DFT results

Calculations on Hg2Zn2SeTe3 (P-4m2) with r²SCAN (remark: doubtful: the gap is so narrow that the bands may be inverted) yield an effective mass of electrons of 0.03 m_0. With DSH, we obtain for TlPbTeBr (R3m) a calculated minimum direct band gap of 1.540 eV. With HSE06, we obtain for MgSn2P2 (Cmc2_1) a formation enthalpy of -0.19 eV atom⁻¹. Calculations on GaAlAsBi (R3m) with PBEsol yield a formation enthalpy of -0.08 eV atom⁻¹.